Crystal & Symmetry & Theory & Absorption cross section per unit volume of a small sphere in water from 400 to 700 nm [μm²/μm³] & Absorption cross section per unit volume of a small sphere in water from 700 to 1350 nm [μm²/μm³] \\
\hline
Al$_{8}$Ir$_{2}$V & Immm & r2SCAN meta-GGA & 9.2 & 3.6 \\